Calculated properties

| crystal | system | theory | remark | IP − IP_bare (each from the bulk valence band edge and averaged over both faces) [eV] |
|---|---|---|---|---|
| a free-standing (-111) film of 5 cation layers cut from monoclinic (P21/c) HfO2 | with 6 H2O taken up on each face per 44 Å² cell | one-shot HSE06 on r2SCAN+rVV10 orbitals and geometries | not checked against measurements; some molecules are loosely bound and turn easily; sensitive to the arrangement of H | -1.73 |